DFT results

## free-standing ZrO2 slab (parent phase: tetragonal P42/nmc, orientation: (001), cation layers: 2), indexed on a 3.6 × 3.6 × 5.2 Å cell, with 2 H2O taken up on each face per 26 Å² cell
PBEsol on r2SCAN+rVV10 geometries results
remark: the same calculation in r2SCAN+rVV10 missed its lab check; it may have no barrier to the lower form; only metastable
surface formation energy (mean of both faces, relative to the crystal and free H2O at 0 K): -0.12 J/m^2
integral adsorption energy per H2O, starting from the uncovered film (negative for exothermic uptake): -1.102 eV

## Co(40-41) surface [P63/mmc], unreconstructed, terrace ending in a close pair of planes, vicinal to (10-10), second lowest-energy edge termination in PBEsol, whose least coordinated atom is Co with 6 neighbours
RPBE on rescaled PBEsol geometries results
remark: not checked against measurements
surface formation energy: 2.20 J/m^2
expt.: Co (phase not stated): mean surface energy 2.282 J/m² (high temperature, printed temperature unit doubtful)